1. α-Si3N4, Ti at the Si position, 6c site, 4-fold coordinated by nitrogen, average site–N distance 1.74 Å: DD-RSH-CAM (remark: less sure for a partly filled d or f shell; this method missed its lab check) (0/-) level relative to the valence band maximum 4.24 eV, (0/-) level's depth below the conduction band minimum 3.01 eV
2. gaseous PtF5, name: platinum pentafluoride: binary-encounter-Bethe (BEB) theory on Hartree-Fock orbitals with an ωB97M-V threshold (remark: not checked against measurements; its ionization threshold is unsure; Hartree-Fock's electronic state may differ from DFT's) total ionization cross section at an incident electron energy of 15 eV 0.0507 Å², total ionization cross section at an incident electron energy of 20 eV 0.547 Å², total ionization cross section at an incident electron energy of 30 eV 3.01 Å², total ionization cross section at an incident electron energy of 50 eV 6.11 Å², total ionization cross section at an incident electron energy of 70 eV 7.57 Å², total ionization cross section at an incident electron energy of 100 eV 8.38 Å²
3. ZnInGaO4 [R3m], Sc at the In position, ordered structure, neutral charge state: r²SCAN Sc displacement from the ideal lattice site 0.02 Å
4. wurtzite GaN [P63mc], interstitial Fe: DD-RSH-CAM (remark: a lower state may be missing; a further charge may be stable; this method missed its lab check) most positive thermodynamically stable charge state 3 e, minimum stable charge state 0.00 e
5. OH-terminated amorphous SiO2 (4.1 OH nm⁻²), reaction [C2H3O2]* + TiCl4 → Cl* + [C2H3O2]TiCl3 at a full inhibitor layer of acetic acid (bound by AcOH + OH* → C2H3O2* + H2O; 3.4 per nm²), 1.45 nm² periodic slab, gas held at 10 Pa: transition-state theory on r²SCAN+rVV10 (remark: not checked against measurements; an unconfirmed saddle; one patch of a glass that a learned potential made; the separated products may be too high; the slab has a lower form; with estimated vibrations) log10(net TOF / s⁻¹) at 150 °C, without competing reactions -6.7, log10(net TOF / s⁻¹) at 250 °C, without competing reactions -5.6, log10(net TOF / s⁻¹) at 350 °C, without competing reactions -4.8
6. Zn in place of one Si atom 4.1 Å below the Si-terminated NbSi2(10-12) surface: rev-vdW-DF2 height of the zinc atom over the uppermost atoms of the pristine surface -4.08 Å, off-site displacement of Zn 0.07 Å, shortest Zn–Si distance 2.55 Å, shortest Zn–Nb distance 2.68 Å, QTAIM charge of Zn -0.12 e, greatest distance moved by a host atom 0.14 Å
7. slab model of the monoclinic ZrO2 (-101) surface (P21/c, free-standing, 8 cation layers), after adsorption of 4 H2O per 35 Å² on each of the two surfaces: one-shot HSE06 on r²SCAN+rVV10 orbitals and geometries (remark: this method missed its lab check; some molecules are loosely bound and turn easily; sensitive to the arrangement of H; the k-mesh can miss a band edge) bulk-referenced ionization potential (average of the two surfaces) 6.99 eV
8. clean (111) facet of Cu, reaction HfCp(OMe)3 → C8H13HfO3* + H* (by C-H scission; HfCp(OMe)3 = (cyclopentadienyl)trimethoxohafnium), 0.88 nm² periodic slab, gas held at 10 Pa: transition-state theory on r²SCAN+rVV10 (remark: this method missed its lab check on sticking probabilities; crowded by its periodic images; with estimated vibrations) Arrhenius activation energy for reaction from the adsorbed state (250 °C) 1.11 eV, log10 of the pre-exponential factor for the reaction from the adsorbed state in s⁻¹ at 250 °C 12.3, log10 of the rate constant from the adsorbed state in s⁻¹ at 250 °C 1.6, log10 of the backward rate constant (s⁻¹) at 250 °C 2.5, decadic logarithm of the reaction probability per incident molecule at 250 °C -6.4
9. Si(111), with one H on each top Si atom, etch step (*Si)GeBr3 + H(g) → *Si• + GeHBr3(g) (H• breaking the last Ge-Si back bond, from the Ge side), 1.15 nm² cell: r²SCAN+rVV10 (remark: the saddle covers only a later part of the step) zero-point correction to the apparent activation barrier, measured from the separated reactants 0.19 eV
10. antiparallel bilayer of ZrS2 on H-MoTe2 with its upper layer shifted 1/6 of the cell's long diagonal from AbA AcB stacking, sites lettered from the bottom, anions in capitals, strained to a common lattice, AbA BaC is at 1/3: r²SCAN+rVV10 (remark: not checked against measurements; rough, as the gap is nearly or fully closed) relative energy with respect to AbA BaC stacking 39.20 meV per unit cell, vertical distance between the nearest atomic planes of adjacent layers 3.597 Å, electrostatic potential jump from the vacuum below to the vacuum above -288.2 mV
11. CaPtSb [Pnma], geometry optimized at the r²SCAN level, axis convention b < a < c: HSE ρ₀λ product along a (constant mean free path approximation) 25.9 ×10⁻¹⁶ Ω m², b-axis ρ₀λ figure of merit in the constant-mean-free-path approximation 12.8 ×10⁻¹⁶ Ω m², product of bulk resistivity and electron mean free path for current along c, with constant mean free path 24.4 ×10⁻¹⁶ Ω m², resistivity times electron mean free path (same λ for all states, from the directional mean of the conductivity) 19.0 ×10⁻¹⁶ Ω m²
12. Al-terminated Al3Ti(110) slab with Mg substituted at one Al site 5.4 Å below the surface: RPBE on rescaled rev-vdW-DF2 geometries (remark: the same calculation in rev-vdW-DF2 missed its lab check on pure metals) Mg_Al defect formation energy with chemical potentials from solid Mg and solid Al 1.09 eV